Simulation summary

r2SCAN gives Al₂VTi₃N₂ (P-3m1) (P-3m1-ordered, unlike-pair fraction 17%) a mean density of states in a window of roughly ±0.4 eV centred on EF of 0.482 states/eV per atom and an energy relative to the ordered P3m1 structure of 0.308 meV per atom.
r2SCAN predicts that Mg3W2N6 (I4/mmm) has a mean density of states in a window of roughly ±0.4 eV centred on EF of 0.067 states/eV per atom.
vdW-DF2 predicts that CoK₂Te₂ (Ibam) (spin-paired calculation) (remark: doubtful: the average over energy may be far from the value at the Fermi level itself, and can even change the other way) has a mean density of states in a window of roughly ±0.4 eV centred on EF of 0.954 states/eV per atom.
rev-vdW-DF2 gives VTi₃C₂P₂ (P3m1) a mean density of states in a window of roughly ±0.4 eV centred on EF of 0.473 states/eV per atom.
LDA predicts that Hf₄CB (I4₁md) (lattice parameters set to Hf₄CN values) has a mean density of states in a window of roughly ±0.4 eV centred on EF of 0.746 states/eV per atom.
LDA gives Cd₇S₅Se₂ (C2/m) a mean density of states in a window of roughly ±0.4 eV centred on EF of 0.241 states/eV per atom.
PBEsol predicts that Ta5Ga3 (I4/mcm) (+0.8% biaxial strain in the (110) plane) has a mean density of states in a window of roughly ±0.4 eV centred on EF of 0.605 states/eV per atom, a ΔE vs. the undeformed cell of 2.425 meV per atom and a mean biaxial stress (tension positive) of 2.978 GPa.
r2SCAN gives PbSnSi₄CGe₅ (R3) ((0001)-plane biaxial strain: +1.6%) a mean density of states in a window of roughly ±0.4 eV centred on EF of 0.122 states/eV per atom, a ΔE vs. the undeformed cell of 5.305 meV per atom and a mean biaxial stress (tension positive) of 2.584 GPa.
r2SCAN gives InZnPd₄Sc₂ (C2) a mean density of states in a window of roughly ±0.4 eV centred on EF of 0.518 states/eV per atom and an energy relative to the ordered R-3m structure of -1.549 meV per atom.
LDA gives WHf₂Si₃C₆ (P3m1) a mean density of states in a window of roughly ±0.4 eV centred on EF of 0.214 states/eV per atom.
r²SCAN+rVV10 gives Au3Ag4Ni2In3 (P3m1) a mean density of states in a window of roughly ±0.4 eV centred on EF of 0.472 states/eV per atom.
HSEsol predicts that Sn₅Ru₆P (Immm) has a mean density of states in a window of roughly ±0.4 eV centred on EF of 0.358 states/eV per atom.